Computed values

the gas-phase dissociative electron attachment e⁻ + AlMe(NH2)2 → AlMe(NH2)⁻ + NH2 was studied in ωB97M-V//ωB97X-D3(BJ) (remark: not checked against measurements), where its thermodynamic threshold energy at 0 K equals 3.72 eV.

Within ωB97M-V//ωB97X-D3(BJ), the gas-phase dissociative electron attachment e⁻ + GaH2(OEt) → GaH2 + OEt⁻ (remark: not checked against measurements) is found to have a thermodynamic threshold energy at 0 K of 2.38 eV.

Within PBE0-D3(BJ)//ωB97X-D3(BJ), the gas-phase dissociative electron attachment e⁻ + MoCp2F → MoCp2 + F⁻ (remark: not checked against measurements) is found to have a thermodynamic threshold energy at 0 K of 1.13 eV.

Within r2SCAN-D4//ωB97X-D3(BJ), the gas-phase dissociative ionization e⁻ + CoOCl → CoCl⁺ + O + 2 e⁻ (remark: not checked against measurements) is found to have a thermodynamic threshold energy at 0 K of 13.49 eV.

Within r2SCAN-D4//ωB97X-D3(BJ), the gas-phase dissociative electron attachment e⁻ + MoCpCl(CO)3 → MoCl(CO)3⁻ + Cp (remark: not checked against measurements) is found to have a thermodynamic threshold energy at 0 K of -0.39 eV.

the formation of the CHFCHCF₂⁺/F⁻ ion pair in electron collisions with free CF₃CH=CHF molecules (parent molecule: (E)-1,3,3,3-tetrafluoropropene) was studied in PBE0-D3(BJ)//ωB97X-D3(BJ) (remark: not checked against measurements), where its thermodynamic threshold energy at 0 K equals 9.13 eV.

the formation of the NH₃⁺/NbF₅⁻ ion pair in electron collisions with free NbF₅(NH₃) molecules was studied in ωB97M-V//ωB97X-D3(BJ) (remark: not checked against measurements), where its thermodynamic threshold energy at 0 K equals 9.35 eV.

Within B2GP-PLYP-D3(BJ)//ωB97X-D3(BJ), the gas-phase dissociative electron attachment e⁻ + SiMe2F2 → SiMe2F⁻ + F (remark: not checked against measurements) is found to have a thermodynamic threshold energy at 0 K of 5.90 eV.